Simulation summary

According to OFR2, Zr2AuAs4 (P-4m2) has a formation energy from the elements of -0.74 eV atom⁻¹. According to SevenNet-l3i5 (machine-learned potential), SrPb2SnTe4 (P2/m) has a bulk modulus B of 34 GPa. At the PBEsol level, Mg2SiGePSb3 (P1) (remark: doubtful) shows an average high-frequency dielectric constant of 13.99 and a long-wavelength refractive index n∞ averaged over polarisation directions of 3.740. According to r²SCAN, CdGa2Se2Te2 (C2) (remark: without LO-TO splitting) has an ω_max(Γ) of 236 cm⁻¹. At the MACE-MPA-0 (machine-learned potential) level, Cd3ZnHgSe4Te (Cm) shows a bulk modulus B of 40 GPa. According to PBEsol, KTlSe3 (Cmc2_1) has a bulk modulus B of 23 GPa. According to HSE06, SnSe (P3m1) (same cell size and shape as SnS) has a mean density of states in a window of roughly ±0.2 eV centred on EF of 0.072 states/eV per atom. According to DD-r²SCANH, β-TaNO (P2_1/c) (biaxially strained by +2% in the (001) plane, cell otherwise fixed) has a calculated electronic band gap of 3.20 eV. In experiments on unstrained TaNO (P21/c), the band gap is 2.5 eV.